Ir3Ru3MoW (Amm2, no. 38) by r²SCAN+SOC => formation energy -0.3 eV/atom
Au5Ta (P-62m, no. 189) by N12 => formation energy 0.0 eV/atom
Mo3WNb (Cmcm, no. 63) by GAM => formation energy -0.1 eV/atom
BiHgBaNa (F-43m, no. 216) by DFT-PBEsol => mean electron effective mass 0.16 m_e
A15 V3Ge (Pm-3n), -0.5% uniaxial strain along [001] by DFT-HSE06 => density of states within about 0.2 eV of the Fermi level 0.833 states/eV per atom, energy relative to the unstrained cell -1.210 meV/atom, uniaxial stress, positive in tension 0.803 GPa
RuLa (P63/mmc, no. 194) by rSCAN => volume 25 Å³/atom
BeAlSiPN2 (Cc) by PET-OMat-S+D3(BJ) (machine-learned potential) => shear modulus (Hill average) 101.4 GPa, Young's modulus (Hill average) 251.6 GPa, highest zone-centre vibration of the computed cell 759.8 cm⁻¹, energy of mixing from BeAlSiN3 and BeAlSiP3 in the Cc structure 182.6 meV/atom, Poisson's ratio (Hill average) 0.241, longitudinal speed of sound in a polycrystal 9.899 km/s
NbVRuC (P-6m2) by DFT-HSE06 => volume 12 Å³/atom